Computed values

[LAK] Ta7Nb5Cr4 [No. 215] (remark: doubtful: it includes the strain energy of another functional's geometry): mixing energy relative to Nb3Cr and Ta3Cr in the Fm-3m structure = -21.60 meV/atom